First-principles data

revTPSS predicts that ordered Si0.5Ge0.5 (11-20) (P-3m1) (11.9 Å layer with hydrogen surface passivation) has a calculated band gap of 1.0 eV. Experimentally, Si0.5Ge0.5 (alloy, amorphous) has an optical gap of 1.43 eV (film, hydrogenated a-Si,Ge:H, about 50 at.% Ge, magnetron sputtered, Tauc plot). GGA-PBEsol gives ordered Al0.75In0.25P0.5Sb0.5 (010) (Cm) (t_film = 8.4 Å) a calculated band gap of 1.1 eV. GLLB-SC gives ordered Hf0.5Zr0.5SSe (P2/m) a calculated band gap of 1.0 eV. HSE06@PBE predicts that Zn2Ga3AlO8 (R-3m) has a calculated band gap of 4.6 eV.